According to r2SCAN+SOC, Ti2Ru3Ga (P4/mmm, #123) (remark: doubtful) has a near-Fermi-level density of states (DOS, window half-width ≈ 0.4 eV) of 0.399 states/eV per atom.
At the PBEsol level, GdCuCd (P31m, #157) shows a near-Fermi-level density of states (DOS, window half-width ≈ 0.4 eV) of 0.969 states/eV per atom, a spin polarization P close to the Fermi level of -19.93 % and a largest atomic spin magnetic moment of 7.041 Bohr magnetons.
According to BEEF-vdW, BaNb6ZnO9 (I212121, #24) (far pair) has a near-Fermi-level density of states (DOS, window half-width ≈ 0.4 eV) of 0.361 states/eV per atom.
At the HSEsol level, the neutral O interstitial (O(i)) in ordered SnS1.5Te0.5 (P1, #1) (24-atom cell) shows a near-Fermi-level density of states (DOS, window half-width ≈ 0.4 eV) of 0.102 states/eV per atom.